When an ordered monolayer of the sulfonic acid C12H26O3S (R-SO3H → RSO3* + ½ H2, R = dodecyl) on bare Al(111) substrate (4.84 molecules per square nanometre, with 1 in the computational cell) is calculated with rev-vdW-DF2 (remark: this kind of calculation missed its lab check), the monolayer thickness (from the uncoated surface's top atom to the molecules', not counting H) is 15.5 Å.
When an ordered monolayer of the sulfonic acid C4H10O3S (R-SO3H → RSO3* + H*, R = butyl, H* on a surface anion) on bare tetragonal SrTiO3(001), TiO2-ended (2.2 molecules per square nanometre, with 2 in the computational cell) is calculated with rev-vdW-DF2 (remark: this kind of calculation missed its lab check), the monolayer thickness (from the uncoated surface's top atom to the molecules', not counting H) is 4.8 Å.